Simulation summary

## bare Si(100) slab with p(2×2) dimer buckling, surface Si atom (bonded to 3 Si, and to Zr of the adsorbate; 0.2 Å below the adsorbate-free surface's top heavy atom) beside intact adsorbed ZrCp(NMe2)3, coverage 0.85 × 10¹⁴ cm⁻²
r2SCAN ΔSCF on r2SCAN+rVV10 geometries results
remark: its lab check passed, but had no case like this; partly dissociated, with a bond stretched by over 18%
Si 2p3/2 XPS peak position on a binding-energy scale zeroed at the adsorbate-free surface's vacuum level and calibrated with one measured line: 103.67 eV
Si 2p3/2 chemical shift referenced to the substrate's own Si 2p3/2 line: -0.58 eV
initial-state contribution to the substrate-referenced silicon 2p3/2 binding-energy shift: -0.50 eV
Si 2p3/2 core-level shift from the substrate line (final-state part only): -0.08 eV